First-principles data

DFT (PBEsol) gives Sr₄PbS₅ (I4/m) a mean atomic volume of 27 Å^3/atom.